{"formula": "N4 Nb1 Ta1 Zn1", "sg": "Imma, No. 74", "xc": "MACE-MPA-0 (machine-learned potential)", "V/N [Å³/atom]": 12}